Simulation summary

Q: What does r2SCAN+rVV10 give for As4IO6Tl [P6/mmm]?
A: The electron band mass is 0.61 mₑ.

Task: estimate the r2SCAN result for AuCa4Ga [C2/c].
Answer: real part ε1 of the complex permittivity for 633 nm light -9.1 and ε2 at 633 nm 11

Task: estimate the r2SCAN+rVV10 result for KNp2Rb3Se6 [C2/m].
Answer: splitting between the top valence band and the next same-spin band 0.07 eV

Q: What does r2SCAN+rVV10 give for Se4TiV [P2/m]?
A: The ρ × λ (worst axis) is 152 ×10⁻¹⁶ Ω m² and the degree of spin polarization of the current is -8 %.

Q: What does r2SCAN give for Ag5BiSe6 [C2/m]?
A: The density of states at the Fermi level is 0.43 per eV per atom.

Q: What does r2SCAN give for Sr2MgZn2Sn2(PO4)4 [P1]?
A: The electron band mass is 0.72 mₑ.

Q: What does r2SCAN give for As2CaNi [I-4m2]?
A: The Ca 3d projected DOS at the Fermi level (states/eV per Ca atom) is 0.25, the Ni 3d projected DOS at the Fermi level (states/eV per Ni atom) is 0.66, the As 4s projected DOS at the Fermi level (states/eV per As atom) is 0.034 and the As 4p projected DOS at the Fermi level (states/eV per As atom) is 0.46.

Task: estimate the r2SCAN result for Pd3Au2Sn [Cmmm].
Answer: Fermi-level DOS including spin-orbit effects 0.33 per eV per atom

Q: What does r2SCAN give for CFe2Ge2Sr2 [C2/m]?
A: The stiffness coefficient c11 is 126 GPa, the stiffness coefficient c12 is 24.8 GPa, the stiffness coefficient c13 is 11.4 GPa, the stiffness coefficient c22 is 122 GPa, the stiffness coefficient c23 is 45.4 GPa and the stiffness coefficient c33 is 80.9 GPa.

Task: estimate the r2SCAN+rVV10 result for Fr4O4Pt [I4/m].
Answer: abs(m_spin) on Pt (SOC) 0.58 μ_B, abs(m_spin) on O (SOC) 0.23 μ_B and total spin magnetic moment with spin-orbit coupling 1.79 μB per formula unit

Task: estimate the r2SCAN result for GeScV [P4/nmm].
Answer: Sc magnetic moment 0.24 μ_B and V magnetic moment 0.14 μ_B

Task: estimate the r2SCAN result for AgSc2Sn [Fm-3m].
Answer: saturation magnetization 0.16 T and spin polarization at EF 20 %

Task: estimate the r2SCAN result for Tutton salt Cs2Mg(SeO4)2·6H2O.
Answer: n-type DOS effective mass 0.62 mₑ, effective density of states for electrons at T = 300 K 1.2e+19 cm^-3, gap to the next-higher conduction band 0.49 eV, effective mass of a hole (m*h) 32 mₑ, hole DOS mass mdh 18 mₑ and NV (300 K) 2e+21 cm^-3

Q: What does r2SCAN give for CoSi3Zr3 [C2/m]?
A: The shear modulus of elasticity is 103 GPa, the Young's modulus of elasticity is 253 GPa, the transverse contraction ratio is 0.23, the volumetric mass density is 6.00 g/cm3, the B is 156 GPa and the elastic anisotropy index Aᵁ is 0.17.

Task: estimate the r2SCAN result for MgS4Ti2 [C2/m].
Answer: shear modulus of elasticity 45.2 GPa, Young's modulus of elasticity 112 GPa, transverse contraction ratio 0.24, volumetric mass density 3.21 g/cm3, B 73.0 GPa and elastic anisotropy index Aᵁ 0.24

Q: What does r2SCAN give for CrGdOSe2 [C2/m]?
A: The largest sphere-integrated spin magnetisation is 6.87 μ_B.

Q: What does r2SCAN give for InNb14W [P4/mmm]?
A: The CIELAB lightness is 82, the CIELAB a* is 4, the colour coordinate b* is 6 and the C*ab is 7.

Q: What does r2SCAN give for IrLa2Rh [Amm2]?
A: The mean atomic volume is 23.8 Å³ per atom.

Q: What does r2SCAN give for Ga2K2O7Sb2 [P-3m1]?
A: The electron occupation of the 5s subshell per antimony atom is 1.4, the barycentre of the filled part of the Sb 5s band referenced to the valence band edge Ev is -5.77 eV, the electron occupation of the 5p subshell per antimony atom is 1.6, the barycentre of the filled part of the Sb 5p band referenced to the valence band edge Ev is -2.73 eV, the electron occupation of the 2p subshell per oxygen atom is 5.0 and the barycentre of the filled part of the O 2p band referenced to the valence band edge Ev is -2.05 eV.

Task: estimate the r2SCAN result for AlGa3Y4 [Pmm2].
Answer: mean atomic volume 24.3 Å³ per atom

Task: estimate the r2SCAN result for Al2Sn2Sr [P-3m1].
Answer: mean atoms-in-molecules (AIM) charge on Sr 1.39 e, mean atoms-in-molecules (AIM) charge on Al 1.29 e and mean atoms-in-molecules (AIM) charge on Sn -1.98 e

Task: estimate the r2SCAN result for In5Sr2Zn3 [P-4m2].
Answer: CIELAB lightness 83, CIELAB a* 4, colour coordinate b* -3 and C*ab 5

Q: What does r2SCAN give for FeGaIr2 [Fm-3m]?
A: The d(log moment)/d(log volume) is 0.29 and the B is 252 GPa.

Q: What does r2SCAN give for LaMgCuAu [F-43m]?
A: The optical reflectivity R at 450 nm is 46 %, the optical reflectivity R at 550 nm is 57 %, the optical reflectivity R at 633 nm is 62 % and the optical reflectivity R at 650 nm is 63 %.